| Crystal | Symmetry | Case | Method | Remark | Result | lab value |
|---|---|---|---|---|---|---|
| HfSnSeS₃ | - | sheet | PET-OMat-S (machine-learned potential) | - | average in-plane Young's modulus of the sheet 57.50 N/m | - |
| Li₂RhGa(110) | F4̄3m | 4.2 Å slab | MACE-MPA-0 (machine-learned potential) | - | surface energy 0.83 J/m^2 | - |
| wurtzite CdS | P6₃mc | Mg at the Cd position, substituted fraction x = 1/18 | BLYP | doubtful: it includes the strain energy of another functional's geometry | substitution energy -1.80 eV | - |
| TiTaAl₄(100) | P2/m | 6.0 Å slab | DFT (PBE) | doubtful: it includes the strain energy of another functional's geometry | surface energy 1.70 J/m^2 | - |
| ordered Hf₀.₅Zr₀.₅Al₃ | I4mm | Sc at the Hf position, doped with 11.1% scandium | DFT (PBEsol) | - | density of electronic states g(E) within roughly 0.4 eV on either side of the Fermi level 0.268 states/eV per atom | - |
| tetragonal HfO₂ | - | neutral Hf vacancy, 24-atom simulation cell | r2SCAN meta-GGA | - | mean radial displacement of the defect's first coordination shell (positive outward) 0.026 angstrom; largest displacement magnitude among host-lattice atoms 0.291 angstrom | - |
| Sn3S2Se4 | Cm | sheet, 2 layers | PBE+D3(BJ) | - | mean NN distance 2.651 angstrom; geometric thickness (center to center of the outermost atoms) 9.209 angstrom; average spacing between adjacent layers 5.971 angstrom | - |
| matlockite-type BaFCl | P4/nmm | - | DFT-LDA | - | hole conductivity effective mass (directional harmonic mean) 1.354 m0 | - |
| ordered CdS₀.₆Te₀.₄(100) | I4̄m2 | 4.4 Å slab | PBE+D4 | - | calculated min. direct gap 1.476 eV | - |
| ordered InP₀.₅As₀.₅ | R3m | neutral native In interstitial, pure-element reservoirs, 32-atom supercell | DFT (PBEsol) | doubtful | energy of formation 2.73 eV | - |
| B2 CsCl | - | - | PBE+D3(BJ) | - | calculated largest energy gap near the Fermi level 5.627 eV; calculated energy gap between occupied and unoccupied states 5.627 eV | band gap = 8.3 eV |
| Sr₂HfRuO₆(100) | I4/m | 11.4 Å slab | DFT (PBE) | doubtful: differences from other cells or methods may come from unequal k-meshes, smearings or other settings | highest spin moment of any atom 1.016 μB | - |
| BN | - | sheet | HSE06@PBE | - | calculated largest energy gap near the Fermi level 5.641 eV; calculated energy gap between occupied and unoccupied states 5.641 eV | - |
| zinc-blende AlP(110) | F4̄3m | 9.7 Å slab | r2SCAN meta-GGA | - | ionization potential (IP) 6.00 eV | - |
| W4Mo3 | I4/mmm | neutral W vacancy (next to 8 Mo), 35-atom cell | r2SCAN+SOC | - | density of electronic states g(E) within roughly 0.4 eV on either side of the Fermi level 0.507 states/eV per atom | - |
| BiSbSeTe2 | R3m | sheet, 1 layer | DFT-LDA | doubtful | ionization potential (IP) 5.36 eV | - |
| ordered In₀.₇₅Ga₀.₂₅Te(100) | I4̄2m | 12.4 Å slab | HSEsol | - | ionization potential (IP) 5.37 eV | - |
| RuPtAl₂ | Fm3̄m | - | LAK | - | density of electronic states g(E) within roughly 0.4 eV on either side of the Fermi level 0.300 states/eV per atom | - |
| ordered W₀.₅Mo₀.₅Te₂ | P6̄m2 | - | DFT-LDA | - | bulk modulus B0 46 GPa | - |
| half-Heusler LiZnP(110) | - | 10.2 Å slab | DFT (PBE) | - | mean NN distance 2.441 angstrom; film thickness (nucleus to nucleus) 8.520 angstrom; shortest interatomic distance d_min 2.366 angstrom | - |
| GeSiCSn(112̄0) | R3m | 7.4 Å slab | WC | - | ionization potential (IP) 4.46 eV | - |
| gamma-TiCu | P4/nmm | - | RPBE | - | density of electronic states g(E) within roughly 0.2 eV on either side of the Fermi level 0.634 states/eV per atom; mean Fermi velocity ⟨vF⟩ 3.536 10⁵ m/s | - |
| InB2Al3P6 | Cm | - | DFT (PBE) | - | effective mass of electrons 0.35 m0 | - |
| LaHg₂(112̄0) | P6/mmm | 7.5 Å slab | revPBE | - | density of electronic states g(E) within roughly 0.2 eV on either side of the Fermi level 0.920 states/eV per atom | - |